Simulation summary

PBEsol run on Ta2Ti3Ir (R-3m) (remark: without LO-TO splitting) finished: highest optical phonon frequency at Γ = 429 cm^-1